Sc6AsP2Te3 in C2/m by DFT-r2SCAN => spectral position of the reflectivity minimum 480 nm, reflectance at the local minimum of the reflection spectrum 31 %
YSc5Pd6 in Cmmm by DFT-r2SCAN => spectral position of the reflectivity minimum 420 nm, reflectance at the local minimum of the reflection spectrum 21 %
In4AsSe3 in I4/mmm by r2SCAN+rVV10 => spectral position of the reflectivity minimum 630 nm, reflectance at the local minimum of the reflection spectrum 17 %
LaRuRh2B in P4/mmm by DFT-r2SCAN => spectral position of the reflectivity minimum 630 nm, reflectance at the local minimum of the reflection spectrum 46 %
La6Pd13Zn4 in Im-3m by DFT-r2SCAN => spectral position of the reflectivity minimum 430 nm, reflectance at the local minimum of the reflection spectrum 42 %
Au4InGaSn2 in Imma by DFT-r2SCAN => spectral position of the reflectivity minimum 690 nm, reflectance at the local minimum of the reflection spectrum 80 %
Ca2Au4SnGe3 in P-4m2 by DFT-r2SCAN => spectral position of the reflectivity minimum 570 nm, reflectance at the local minimum of the reflection spectrum 41 %
Y3Si2 in P4/mbm by DFT-r2SCAN => spectral position of the reflectivity minimum 690 nm, reflectance at the local minimum of the reflection spectrum 43 %
SrSn8 in I4/mmm by DFT-r2SCAN => spectral position of the reflectivity minimum 700 nm, reflectance at the local minimum of the reflection spectrum 73 %
NiAuS2 in R-3m by DFT-r2SCAN => spectral position of the reflectivity minimum 410 nm, reflectance at the local minimum of the reflection spectrum 33 %
Zr3AuC in Cmcm by DFT-r2SCAN => spectral position of the reflectivity minimum 390 nm, reflectance at the local minimum of the reflection spectrum 36 %
NdNi2Si2 in I4/mmm by DFT-r2SCAN => spectral position of the reflectivity minimum 540 nm, reflectance at the local minimum of the reflection spectrum 32 %